At the Boltzmann equation in r²SCAN+rVV10 level, PbPtS<sub>3</sub> (space group Pnma) (temperature: 300) shows a BTE-calculated mean phonon thermal conductivity κ<sub>ph</sub> at 300 K using the r²SCAN functional of 3.75 W m⁻¹ K⁻¹, a minimum over directions of the lattice thermal conductivity κ<sub>l</sub> at 300 K from r2SCAN Boltzmann transport of 1.25 W m⁻¹ K⁻¹, a ratio of maximum to minimum directional lattice thermal conductivity at 300 K from the Boltzmann transport equation with the r2SCAN functional of 6.61, an average phonon linewidth-to-frequency ratio at 300 K from the Boltzmann transport equation with r2SCAN of 1.40 % and a ratio of coherence conductivity κ<sub>c</sub> to total lattice thermal conductivity κ<sub>L</sub> at 300 K (BTE with the r2SCAN functional) of 3.00 %.
At the hybrid DFT (HSE06) level, GeTe (space group Cmc21) shows a theoretical minimum direct energy gap of 1.33 eV.
According to DFT (r2SCAN), MgTi<sub>2</sub>N<sub>3</sub> (space group P-3m1) has a crystal density of 4.65 g/cm^3, an E<sub>hull</sub> (compound itself excluded from the hull) of -1 meV atom⁻¹, an atomisation energy per atom of 5.94 eV/atom and a DOS at the Fermi level of 0.25 per eV per atom.
According to hybrid DFT (HSE06), Na<sub>3</sub>VOS<sub>3</sub> (space group Cmc2<sub>1</sub>) has a theoretical bandgap energy of 2.92 eV.
At the PBEsol, harmonic level, OsSb<sub>2</sub> (osmium diantimonide) (space group Pnnm) (element: Sb) shows a PBEsol rms displacement of Sb along one axis at 298 K of 0.063 Å.
According to DFT (r2SCAN), BaSiN<sub>2</sub> (space group Cmce) (temperature: 300) has a highest directional κ<sub>L</sub> at 300 K (r2SCAN) of 9.72 W m⁻¹ K⁻¹, an isotropic average of the lattice thermal conductivity tensor at 300 K without isotopic disorder (phonon Boltzmann equation, r2SCAN meta-GGA) of 7.67 W m⁻¹ K⁻¹, a τ<sub>4ph</sub>⁻¹/τ<sub>tot</sub>⁻¹ for heat-carrying modes (r2SCAN-BTE, T = 300 K) of 5.5 %, a phonon MFP at 50% of cumulative κ<sub>L</sub> at 300 K from the Boltzmann transport equation with r2SCAN of 28.3 nm, a κ<sub>lat</sub> along the a axis at 300 K from the phonon Boltzmann equation in r2SCAN of 9.72 W m⁻¹ K⁻¹ and a lattice thermal cond. κ<sub>latt</sub> ∥ b (T = 300 K, r2SCAN, Boltzmann eq.) of 3.75 W m⁻¹ K⁻¹.
According to r²SCAN+rVV10, Lu<sub>3</sub>Se<sub>2</sub>S<sub>2</sub> (space group C2/m) has a crystal density of 7.59 g/cm^3, an E<sub>hull</sub> (compound itself excluded from the hull) of 3 meV atom⁻¹, an atomisation energy per atom of 5.78 eV/atom and a DOS at the Fermi level of 0.22 per eV per atom.
At the r²SCAN+rVV10 level, CsLi11B2P2(PO4)4 (space group Imm2) shows an average volume per atom of 12.8 Å³/atom.
According to DFT (r2SCAN), the (0001) surface of Sn3W2O9 (space group P63/m) has a surface energy σ of 0.15 J/m2.
At the DFT (r2SCAN) level, RaPbO<sub>3</sub> (space group I4/mcm) shows a magnetization M of 0.00 μ_B/atom.
At the DFT (r2SCAN) level, the (2-1-11) surface of TiV2Mo6 (space group P-31m) shows an electron work function of 4.61 eV.
At the r²SCAN+rVV10 level, Ge<sub>5</sub>Te<sub>4</sub>Se (space group R3m) (temperature: 300) shows a lattice contribution to the c-axis thermal conductivity at 300 K from Boltzmann transport theory at the r2SCAN level of 1.21 W m⁻¹ K⁻¹.
According to DFT (r2SCAN), CuFeSe<sub>2</sub> (copper iron selenide) (space group P-4m2) (temperature: 300) (remark: without scattering by spins) has a maximum directional lattice thermal conductivity at 300 K from the Boltzmann transport equation with r2SCAN of 8.73 W m⁻¹ K⁻¹, an isotropic average of the lattice thermal conductivity tensor at 300 K without isotopic disorder (phonon Boltzmann equation, r2SCAN meta-GGA) of 8.41 W m⁻¹ K⁻¹, a κ<sub>lat</sub> along the a axis at 300 K from the phonon Boltzmann equation in r2SCAN of 8.73 W m⁻¹ K⁻¹, a lattice thermal cond. κ<sub>latt</sub> ∥ b (T = 300 K, r2SCAN, Boltzmann eq.) of 8.73 W m⁻¹ K⁻¹ and a lattice contribution to the c-axis thermal conductivity at 300 K from Boltzmann transport theory at the r2SCAN level of 7.52 W m⁻¹ K⁻¹.
At the DFT (r2SCAN) level, CdZnSi<sub>2</sub>AsP<sub>3</sub> (space group P1) shows an average volume per atom of 20.7 Å³/atom.
At the DFT (r2SCAN) level, CoIr<sub>2</sub>Sn<sub>3</sub> (space group Amm2) shows an incompressibility of 146 GPa.
According to hybrid DFT (HSE06), As<sub>2</sub>S<sub>3</sub> (arsenic trisulfide) (space group Pnma) has a theoretical minimum direct energy gap of 1.92 eV. In experiments on As2S3 (phase not stated), the smallest direct gap is 2.9 eV (single crystal, optical absorption and reflectivity).
According to hybrid DFT (HSE06), Bi<sub>2</sub>Te<sub>3</sub> (bismuth telluride) (space group Fddd) has a theoretical bandgap energy of 0.59 eV. When Bi2Te3 (phase not stated) is measured, the band gap is 0.15 eV (approximate value).
According to the Bethe-Salpeter equation for an X-ray absorption spectrum (on r²SCAN's bands), (SF<sub>3</sub>)(BF<sub>4</sub>) (trifluorosulfonium tetrafluoroborate) (space group Pnma) (element: S) has a BSE absorption cross-section at the first S K-edge peak of 1.44 Mb.
At the DFT (r2SCAN) level, NaLaSn2(P2S6)2 (space group P1) shows a crystal density of 3.25 g/cm^3, an E<sub>hull</sub> (compound itself excluded from the hull) of 7 meV atom⁻¹ and an atomisation energy per atom of 3.80 eV/atom.
According to DFT (r2SCAN), Pd<sub>8</sub>Zn<sub>9</sub> (space group Immm) has an incompressibility of 157 GPa.
According to full matrix elements in PBEsol, on HSE06's bands, Li<sub>4</sub>In<sub>3</sub>AlGe<sub>4</sub> (space group P-43m) (carriers: holes) has a μ<sub>p</sub> (full-matrix-element calculation) of 320 cm2/V·s.
According to r²SCAN, with independent particles, AlZr<sub>4</sub>Se<sub>8</sub> (space group F-43m) has a k (film, λ = 193 nm) of 2.09, a real part of the film's complex refractive index at 193 nm of 1.94 and a film thickness required to reach an optical density of 3 at 193 nm of 51 nm.
At the a fit to the RPA's screening (on r²SCAN's bands) level, B<sub>2</sub>O<sub>3</sub> (boron oxide) (space group Aea2) shows an inverse range of the dielectric screening of 1.58 Å⁻¹.
At the DFT (r2SCAN) level, NbBeSi (space group P6<sub>3</sub>/mmc) shows a formation energy per atom of -0.44 eV/atom.